First-principles data

| formula | symmetry | system | theory | workfunction [eV] |
|---|---|---|---|---|
| BSc$_{3}$Tl | Pm$\bar{3}$m, No. 221 | (110) surface | DFT (r2SCAN) | 2.90 |
| Pt2CuAl | P4/mmm | (101) surface | DFT (r2SCAN) | 4.69 |
| AlFe$_{6}$Ge | R$\bar{3}$m, No. 166 | (11$\bar{2}$3) surface | DFT (r2SCAN) | 4.34 |
| GeNi$_{2}$Sr | P6$_{3}$/mmc, No. 194 | (0001) surface, no spin | DFT (r2SCAN) | 2.38 |
| Zr3NiB3 | Cmcm | (011) surface, no spin | DFT (r2SCAN) | 3.61 |
| Nb$_{3}$Pt | Fm$\bar{3}$m, No. 225 | (311) surface | DFT (r2SCAN) | 3.78 |
| InMg$_{2}$ | P$\bar{6}$2m, No. 189 | (10$\bar{1}$0) surface | DFT (r2SCAN) | 3.93 |
| As$_{2}$CaPd$_{4}$ | P4$_{2}$/mnm, No. 136 | (211) surface | DFT (r2SCAN) | 4.38 |
| CCoNd$_{2}$ | Immm, No. 71 | (001) surface | DFT (r2SCAN) | 3.10 |
| ScSe3 | P21/m | (10-1) surface | r2SCAN+rVV10 | 5.62 |
| Ag$_{2}$BiY$_{5}$ | I4/mcm, No. 140 | (100) surface | r2SCAN+rVV10 | 3.22 |
| Al$_{5}$Ba | P6/mmm, No. 191 | (21$\bar{3}$1) surface | DFT-PBEsol | 3.58 |